## Pb$_{5}$V$_{2}$O$_{10}$ (#1)
DFT (PBE) results
calculated density: 6.43 g/cm3
energy relative to competing phases: 45 meV/atom
cohesive energy E$_{c}$: 5.01 eV/atom

## CsCoCl$_{3}$ (#194)
r2SCAN+U results
calculated density: 3.58 g/cm3
energy relative to competing phases: -10 meV/atom

## MgNi$_{3}$ (#139)
r2SCAN meta-GGA results
calculated density: 7.05 g/cm3
cohesive energy E$_{c}$: 3.91 eV/atom
electronic density of states at the Fermi level N(E$_{F}$): 0.776 per eV per atom

## AcMoBO$_{6}$ (#4)
r2SCAN+rVV10 results
calculated density: 5.91 g/cm3
energy relative to competing phases: -9 meV/atom
cohesive energy E$_{c}$: 6.58 eV/atom

## LiBaVO4 (Cc)
r2SCAN+rVV10 results
calculated density: 4.09 g/cm3
cohesive energy E$_{c}$: 5.81 eV/atom

## Mn$_{2}$BiSb (#194)
r2SCAN meta-GGA results
calculated density: 7.79 g/cm3
cohesive energy E$_{c}$: 2.93 eV/atom
electronic density of states at the Fermi level N(E$_{F}$): 0.219 per eV per atom

## ZrBr (P-6m2)
r2SCAN+rVV10 results
calculated density: 5.78 g/cm3
energy relative to competing phases: 61 meV/atom
cohesive energy E$_{c}$: 4.85 eV/atom
electronic density of states at the Fermi level N(E$_{F}$): 0.26 per eV per atom

## LaTcGe (#129)
r2SCAN meta-GGA results
calculated density: 7.55 g/cm3
energy relative to competing phases: 124 meV/atom
cohesive energy E$_{c}$: 5.24 eV/atom
electronic density of states at the Fermi level N(E$_{F}$): 0.47 per eV per atom

## Cu$_{2}$ZnSiTe$_{4}$ (#82)
r2SCAN meta-GGA results
calculated density: 5.71 g/cm3
cohesive energy E$_{c}$: 3.11 eV/atom
measured: Cu2ZnSiTe4 (tetragonal): density 5.795 g/cm³ (from X-ray cell)

## Ti$_{3}$N$_{4}$ (#12)
r2SCAN meta-GGA results
calculated density: 4.43 g/cm3

## ordered Ag$_{2}$Te$_{0.5}$S$_{0.5}$ (#4)
r2SCAN+rVV10 results
calculated density: 7.86 g/cm3
energy relative to competing phases: 26 meV/atom
cohesive energy E$_{c}$: 3.11 eV/atom
electronic density of states at the Fermi level N(E$_{F}$): 0.00 per eV per atom
measured: Ag2Te0.5S0.5 (cervelleite, P21/c): density 8.53 g/cm³ (X-ray density)

## NpNi2Ge2 (I4/mmm)
r2SCAN meta-GGA results
calculated density: 10.28 g/cm3
cohesive energy E$_{c}$: 4.86 eV/atom
electronic density of states at the Fermi level N(E$_{F}$): 0.73 per eV per atom

## FeScGe2O7 (C2)
r2SCAN+U results
calculated density: 4.52 g/cm3
energy relative to competing phases: 34 meV/atom

## NiMnO(SO$_{4}$) (#15)
r2SCAN+U results
calculated density: 4.04 g/cm3

## K$_{3}$Rh$_{5}$Te$_{10}$ (#8)
r2SCAN meta-GGA results
calculated density: 5.70 g/cm3
energy relative to competing phases: 6 meV/atom
cohesive energy E$_{c}$: 3.56 eV/atom
electronic density of states at the Fermi level N(E$_{F}$): 0.31 per eV per atom

## SnBr$_{2}$ (#95)
r2SCAN+rVV10 results
calculated density: 4.36 g/cm3
energy relative to competing phases: 62 meV/atom
cohesive energy E$_{c}$: 2.91 eV/atom
measured: SnBr2 (Pnma): density 4.92 g/cm³, cohesive energy 2.71 eV per atom (heats of formation)

## SO$_{2}$ (#41)
rev-vdW-DF2 results
calculated density: 1.99 g/cm3
energy relative to competing phases: -88 meV/atom
measured: SO2 (phase not stated): density 1.9 g/cm³

## LaAuPb (F-43m)
r2SCAN meta-GGA results
calculated density: 10.30 g/cm3
energy relative to competing phases: -105 meV/atom
cohesive energy E$_{c}$: 4.27 eV/atom
electronic density of states at the Fermi level N(E$_{F}$): 0.01 per eV per atom

## LuVB4 (#191)
r2SCAN meta-GGA results
calculated density: 8.04 g/cm3
energy relative to competing phases: 33 meV/atom
cohesive energy E$_{c}$: 6.40 eV/atom
electronic density of states at the Fermi level N(E$_{F}$): 0.17 per eV per atom

## Li2ThPb (Fm-3m)
r2SCAN meta-GGA results
calculated density: 8.77 g/cm3
energy relative to competing phases: 224 meV/atom
cohesive energy E$_{c}$: 3.12 eV/atom
electronic density of states at the Fermi level N(E$_{F}$): 0.47 per eV per atom

## Hf7O8N4 (P1)
DFT (PBE) results
calculated density: 10.22 g/cm3
cohesive energy E$_{c}$: 7.54 eV/atom

## Li$_{2}$Be$_{3}$GeN$_{4}$ (#164)
r2SCAN meta-GGA results
calculated density: 3.30 g/cm3
energy relative to competing phases: 6 meV/atom
cohesive energy E$_{c}$: 4.66 eV/atom

## Na$_{3}$SbSe$_{3}$ (#198)
r2SCAN+rVV10 results
calculated density: 4.00 g/cm3
energy relative to competing phases: -21 meV/atom
cohesive energy E$_{c}$: 3.03 eV/atom

## K2HfS3 (C2/c)
r2SCAN meta-GGA results
calculated density: 3.89 g/cm3
energy relative to competing phases: 8 meV/atom
cohesive energy E$_{c}$: 4.54 eV/atom

## Cs$_{2}$TlBi$_{3}$ (#194)
r2SCAN+rVV10 results
calculated density: 7.81 g/cm3
energy relative to competing phases: -26 meV/atom
cohesive energy E$_{c}$: 2.34 eV/atom
electronic density of states at the Fermi level N(E$_{F}$): 0.32 per eV per atom

## PbBiO$_{2}$Br (#123)
r2SCAN+rVV10 results
calculated density: 8.68 g/cm3
cohesive energy E$_{c}$: 3.93 eV/atom

## La$_{2}$Mn$_{3}$FeSi$_{4}$ (#115)
r2SCAN meta-GGA results
calculated density: 5.65 g/cm3
energy relative to competing phases: 12 meV/atom
cohesive energy E$_{c}$: 4.68 eV/atom
electronic density of states at the Fermi level N(E$_{F}$): 0.28 per eV per atom

## Y5Au4N (Pmmn), no spin
r2SCAN meta-GGA results
calculated density: 9.44 g/cm3
cohesive energy E$_{c}$: 5.00 eV/atom
electronic density of states at the Fermi level N(E$_{F}$): 0.58 per eV per atom

## cubic perovskite CsTaO$_{3}$
r2SCAN+rVV10 results
calculated density: 8.73 g/cm3
cohesive energy E$_{c}$: 6.24 eV/atom

## ZrNi$_{2}$Si$_{3}$ (#139)
r2SCAN meta-GGA results
calculated density: 5.81 g/cm3
energy relative to competing phases: -11 meV/atom
cohesive energy E$_{c}$: 5.55 eV/atom
electronic density of states at the Fermi level N(E$_{F}$): 0.33 per eV per atom

## Yb$_{7}$Au$_{3}$ (#186)
DFT (PBE) results
calculated density: 10.22 g/cm3
energy relative to competing phases: -3 meV/atom
cohesive energy E$_{c}$: 2.70 eV/atom
electronic density of states at the Fermi level N(E$_{F}$): 0.87 per eV per atom

## BeGaAsTe (#113)
r2SCAN meta-GGA results
calculated density: 5.15 g/cm3
energy relative to competing phases: 24 meV/atom
cohesive energy E$_{c}$: 3.38 eV/atom